crystal	system	functional	remark	core-level Ru 3d5/2 binding energy (from the Fermi level, calibrated to one measured line) [eV]	core-level Ru 3d5/2 binding-energy shift (relative to the substrate's own line) [eV]
Ru(0001) with a quarter monolayer of atomic oxygen adsorbed at hcp hollows in a (2×2) arrangement	surface Ru atom (bonded to H, O and 9 Ru; 1.1 Å below the adsorbate-free surface's top heavy atom; one of 2 alike) beside reacted SiHCl3 (split into Cl2Si (on O and Ru), H (on Ru) and Cl (on Ru)), coverage = 0.99/nm2	PBEsol ΔSCF on r²SCAN+rVV10 geometries	its lab check passed, but had no case like this; other products may be lower	280.02	0.03